First-principles data

1. As4 Ge1 Se8 (F-43m, no. 216): r2SCAN + spin-orbit coupling (remark: The undoped crystal's own electrons and holes change the coefficient by 10 μV/K or more up to 10¹⁸ per cm³ at 600 K and up to 10¹⁹ at 900 K, and the second set's often at heavier doping and lower temperature too. Those values, of which some even have their sign reversed, hang on the gap, and on giving electrons and holes the same relaxation time. r2SCAN usually makes a gap too narrow. HSE06 gives these bands a gap of 0.85 eV) number density of carriers of each sign without doping at room temperature 7.4e+14 cm⁻³, number density of carriers of each sign without doping at 600 K 4.5e+17 cm⁻³, number density of carriers of each sign without doping at 900 K 5.3e+18 cm⁻³
2. ilmenite-type CuVO3 (R-3, no. 148): r2SCAN + spin-orbit coupling (remark: The undoped crystal's own electrons and holes change the coefficient by 10 μV/K or more up to 10¹⁹ per cm³ at 600 K and up to 10²⁰ at 900 K, and the second set's often at heavier doping and lower temperature too. Those values, of which some even have their sign reversed, hang on the gap, and on giving electrons and holes the same relaxation time. r2SCAN usually makes a gap too narrow. HSE06 gives these bands a gap of 1.43 eV) number density of carriers of each sign without doping at 600 K 3.3e+18 cm⁻³, number density of carriers of each sign without doping at 900 K 5.8e+19 cm⁻³
3. Cu2 Hf1 Se3 (C2/m, no. 12): r2SCAN + spin-orbit coupling (remark: The undoped crystal's own electrons and holes change the coefficient by 10 μV/K or more up to 10¹⁸ per cm³ at 600 K and up to 10¹⁹ at 900 K, and the second set's often at heavier doping and lower temperature too. Those values, of which some even have their sign reversed, hang on the gap, and on giving electrons and holes the same relaxation time. r2SCAN usually makes a gap too narrow. HSE06 gives these bands a gap of 1.21 eV) number density of carriers of each sign without doping at 600 K 1.3e+17 cm⁻³, number density of carriers of each sign without doping at 900 K 2.6e+18 cm⁻³
4. Cl4 Cs2 I2 Pd1 (I4/mmm, no. 139): r2SCAN + spin-orbit coupling (remark: The undoped crystal's own electrons and holes change the coefficient by 10 μV/K or more up to 10¹⁸ per cm³ at 600 K and up to 10¹⁹ at 900 K, and the second set's often at heavier doping and lower temperature too. Those values, of which some even have their sign reversed, hang on the gap, and on giving electrons and holes the same relaxation time. r2SCAN usually makes a gap too narrow. HSE06 gives these bands a gap of 1.30 eV) number density of carriers of each sign without doping at 600 K 1.6e+17 cm⁻³, number density of carriers of each sign without doping at 900 K 3.1e+18 cm⁻³
5. Ge1 Nb1 Rh1 (Pnma, no. 62): HSE06 + spin-orbit coupling number density of carriers of each sign without doping at room temperature 4e+20 cm⁻³, number density of carriers of each sign without doping at 600 K 5e+20 cm⁻³, number density of carriers of each sign without doping at 900 K 6.8e+20 cm⁻³
6. YPd2Bi (Fm-3m): r2SCAN + spin-orbit coupling (remark: The undoped crystal's own electrons and holes change the coefficient by 10 μV/K or more up to 10²¹ per cm³ at 300 K, up to 10²¹ at 600 K and up to 10²¹ at 900 K, and the second set's often at heavier doping and lower temperature too. Those values hang on the overlap, and on giving electrons and holes the same relaxation time. HSE06 gives these bands no gap) number density of carriers of each sign without doping at room temperature 8.3e+20 cm⁻³, number density of carriers of each sign without doping at 600 K 9.2e+20 cm⁻³, number density of carriers of each sign without doping at 900 K 1.1e+21 cm⁻³
7. Ag3 Ge3 P6 Sn2 (I-43m, no. 217): HSE06 + spin-orbit coupling number density of carriers of each sign without doping at room temperature 4.7e+15 cm⁻³, number density of carriers of each sign without doping at 600 K 1.3e+18 cm⁻³, number density of carriers of each sign without doping at 900 K 1.1e+19 cm⁻³
8. Pt1 Si1 Zr1 (Pnma, no. 62): r2SCAN + spin-orbit coupling (remark: The undoped crystal's own electrons and holes change the coefficient by 10 μV/K or more up to 10²¹ per cm³ at 300 K, up to 10²¹ at 600 K and up to 10²¹ at 900 K, and the second set's often at heavier doping and lower temperature too. Those values, of which some even have their sign reversed, hang on the overlap, and on giving electrons and holes the same relaxation time. HSE06 gives these bands no gap) number density of carriers of each sign without doping at room temperature 1.4e+20 cm⁻³, number density of carriers of each sign without doping at 600 K 2.4e+20 cm⁻³, number density of carriers of each sign without doping at 900 K 4.1e+20 cm⁻³
9. Ge2 Ir1 Y1 (Immm, no. 71): r2SCAN + spin-orbit coupling (remark: The undoped crystal's own electrons and holes change the coefficient by 10 μV/K or more up to 10²¹ per cm³ at 300 K, up to 10²¹ at 600 K and up to 10²¹ at 900 K, and the second set's often at heavier doping and lower temperature too. Those values, of which some even have their sign reversed, hang on the overlap, and on giving electrons and holes the same relaxation time. HSE06 gives these bands no gap) number density of carriers of each sign without doping at room temperature 4.3e+21 cm⁻³, number density of carriers of each sign without doping at 600 K 4.2e+21 cm⁻³, number density of carriers of each sign without doping at 900 K 4.3e+21 cm⁻³
10. Sc2S3 (Fddd): HSE06 + spin-orbit coupling number density of carriers of each sign without doping at 900 K 6e+14 cm⁻³
11. HgIn2S4 (Fd-3m): r2SCAN + spin-orbit coupling (remark: The undoped crystal's own electrons and holes change the coefficient by 10 μV/K or more up to 10¹⁹ per cm³ at 900 K, and the second set's often at heavier doping and lower temperature too. Those values hang on the gap, and on giving electrons and holes the same relaxation time. r2SCAN usually makes a gap too narrow. HSE06 gives these bands a gap of 1.42 eV) number density of carriers of each sign without doping at 600 K 6.6e+15 cm⁻³, number density of carriers of each sign without doping at 900 K 2.4e+17 cm⁻³
12. GeSe (germanium selenide) (R-3m, no. 166): r2SCAN + spin-orbit coupling (remark: The undoped crystal's own electrons and holes change the coefficient by 10 μV/K or more up to 10¹⁹ per cm³ at 300 K, up to 10²⁰ at 600 K and up to 10²⁰ at 900 K, and the second set's often at heavier doping and lower temperature too. Those values, of which some even have their sign reversed, hang on the gap, and on giving electrons and holes the same relaxation time. r2SCAN usually makes a gap too narrow. HSE06 gives these bands a gap of 0.23 eV) number density of carriers of each sign without doping at room temperature 2.7e+18 cm⁻³, number density of carriers of each sign without doping at 600 K 1.9e+19 cm⁻³, number density of carriers of each sign without doping at 900 K 4.7e+19 cm⁻³
13. Au1 Ba1 La1 Te3 (Cmcm, no. 63): HSE06 + spin-orbit coupling number density of carriers of each sign without doping at 600 K 4.8e+14 cm⁻³, number density of carriers of each sign without doping at 900 K 4.2e+16 cm⁻³
14. As4 Cd1 Ga2 Sn1 (I-42m, no. 121): HSE06 + spin-orbit coupling number density of carriers of each sign without doping at room temperature 1.4e+13 cm⁻³, number density of carriers of each sign without doping at 600 K 1.6e+16 cm⁻³, number density of carriers of each sign without doping at 900 K 2.3e+17 cm⁻³
15. Ag1 Cu1 Ge1 Hg1 S4 (I-4, no. 82): r2SCAN + spin-orbit coupling (remark: The undoped crystal's own electrons and holes change the coefficient by 10 μV/K or more up to 10¹⁸ per cm³ at 300 K, up to 10¹⁹ at 600 K and up to 10²⁰ at 900 K, and the second set's often at heavier doping and lower temperature too. Those values, of which some even have their sign reversed, hang on the gap, and on giving electrons and holes the same relaxation time. r2SCAN usually makes a gap too narrow. HSE06 gives these bands a gap of 1.03 eV) number density of carriers of each sign without doping at room temperature 3.3e+16 cm⁻³, number density of carriers of each sign without doping at 600 K 1.5e+18 cm⁻³, number density of carriers of each sign without doping at 900 K 7.7e+18 cm⁻³
16. Ag2 S2 Se2 Sn1 Sr1 (C2, no. 5): HSE06 + spin-orbit coupling number density of carriers of each sign without doping at 600 K 4.7e+15 cm⁻³, number density of carriers of each sign without doping at 900 K 1.3e+17 cm⁻³
17. Li2 O3 Ta1 (C2/m, no. 12): r2SCAN + spin-orbit coupling (remark: The undoped crystal's own electrons and holes change the coefficient by 10 μV/K or more up to 10¹⁸ per cm³ at 600 K and up to 10¹⁹ at 900 K, and the second set's often at heavier doping and lower temperature too. Those values hang on the gap, and on giving electrons and holes the same relaxation time. r2SCAN usually makes a gap too narrow. HSE06 gives these bands a gap of 1.46 eV) number density of carriers of each sign without doping at 600 K 5.2e+17 cm⁻³, number density of carriers of each sign without doping at 900 K 9.2e+18 cm⁻³
18. GeS (germanium monosulfide) (P4/nmm, no. 129): HSE06 + spin-orbit coupling number density of carriers of each sign without doping at 600 K 8.8e+14 cm⁻³, number density of carriers of each sign without doping at 900 K 8.8e+16 cm⁻³
19. AsS2 (C2): r2SCAN + spin-orbit coupling number density of carriers of each sign without doping at 900 K 1.8e+15 cm⁻³
20. CaZn2Sb2 (P-3m1): r2SCAN + spin-orbit coupling (remark: The undoped crystal's own electrons and holes change the coefficient by 10 μV/K or more up to 10¹⁹ per cm³ at 300 K, up to 10¹⁹ at 600 K and up to 10²⁰ at 900 K, and the second set's often at heavier doping and lower temperature too. Those values, of which some even have their sign reversed, hang on the overlap, and on giving electrons and holes the same relaxation time. r2SCAN can close a real gap. HSE06 gives these bands a gap of 0.27 eV) number density of carriers of each sign without doping at room temperature 4.8e+18 cm⁻³, number density of carriers of each sign without doping at 600 K 1.5e+19 cm⁻³, number density of carriers of each sign without doping at 900 K 3.3e+19 cm⁻³
21. IrS2 (iridium disulfide) (Pnma, no. 62): HSE06 + spin-orbit coupling number density of carriers of each sign without doping at 600 K 6.7e+15 cm⁻³, number density of carriers of each sign without doping at 900 K 4.9e+17 cm⁻³
22. In4 S5 Se1 (Pmmn, no. 59): r2SCAN + spin-orbit coupling (remark: The undoped crystal's own electrons and holes change the coefficient by 10 μV/K or more up to 10¹⁹ per cm³ at 900 K, and the second set's often at heavier doping and lower temperature too. Those values hang on the gap, and on giving electrons and holes the same relaxation time. r2SCAN usually makes a gap too narrow. HSE06 gives these bands a gap of 1.27 eV) number density of carriers of each sign without doping at 600 K 1.2e+16 cm⁻³, number density of carriers of each sign without doping at 900 K 3.5e+17 cm⁻³
23. Ag3 S8 Sc3 Zr1 (R-3m, no. 166): r2SCAN + spin-orbit coupling number density of carriers of each sign without doping at 900 K 5.3e+16 cm⁻³
24. chalcopyrite zinc tin nitride: HSE06 + spin-orbit coupling number density of carriers of each sign without doping at 900 K 2.7e+16 cm⁻³
25. Cd1 Hg1 O2 (C2/m, no. 12): r2SCAN + spin-orbit coupling (remark: The undoped crystal's own electrons and holes change the coefficient by 10 μV/K or more up to 10¹⁸ per cm³ at 900 K, and the second set's often at heavier doping and lower temperature too. Those values hang on the gap, and on giving electrons and holes the same relaxation time. r2SCAN usually makes a gap too narrow. HSE06 gives these bands a gap of 1.97 eV) number density of carriers of each sign without doping at 600 K 7.7e+15 cm⁻³, number density of carriers of each sign without doping at 900 K 3.7e+17 cm⁻³
26. Ge2 S2 Te1 (Cc, no. 9): r2SCAN + spin-orbit coupling number density of carriers of each sign without doping at 900 K 5.3e+16 cm⁻³
27. Cd1 Te5 Zn4 (P3m1, no. 156): r2SCAN + spin-orbit coupling number density of carriers of each sign without doping at 600 K 9e+13 cm⁻³, number density of carriers of each sign without doping at 900 K 8.7e+15 cm⁻³
28. Bi1 Ir1 Zr1 (F-43m, no. 216): r2SCAN + spin-orbit coupling (remark: The undoped crystal's own electrons and holes change the coefficient by 10 μV/K or more up to 10¹⁸ per cm³ at 600 K and up to 10¹⁹ at 900 K, and the second set's often at heavier doping and lower temperature too. Those values, of which some even have their sign reversed, hang on the gap, and on giving electrons and holes the same relaxation time. HSE06 gives these bands a gap of 0.77 eV) number density of carriers of each sign without doping at room temperature 1.2e+15 cm⁻³, number density of carriers of each sign without doping at 600 K 2.3e+17 cm⁻³, number density of carriers of each sign without doping at 900 K 2e+18 cm⁻³
29. Mg1 N2 Zr1 (I41/amd, no. 141): r2SCAN + spin-orbit coupling (remark: The undoped crystal's own electrons and holes change the coefficient by 10 μV/K or more up to 10¹⁸ per cm³ at 900 K, and the second set's often at heavier doping and lower temperature too. Those values hang on the gap, and on giving electrons and holes the same relaxation time. r2SCAN usually makes a gap too narrow. HSE06 gives these bands a gap of 1.57 eV) number density of carriers of each sign without doping at 600 K 2.9e+15 cm⁻³, number density of carriers of each sign without doping at 900 K 1.4e+17 cm⁻³
30. Ag2SiS3 (Cmc21): r2SCAN + spin-orbit coupling number density of carriers of each sign without doping at 900 K 1.5e+15 cm⁻³
31. nevskite (bismuth monoselenide): HSE06 + spin-orbit coupling number density of carriers of each sign without doping at room temperature 4.1e+19 cm⁻³, number density of carriers of each sign without doping at 600 K 9.3e+19 cm⁻³, number density of carriers of each sign without doping at 900 K 1.5e+20 cm⁻³
32. wurtz-stannite Ag2CdSiS4: r2SCAN + spin-orbit coupling number density of carriers of each sign without doping at 900 K 3.7e+15 cm⁻³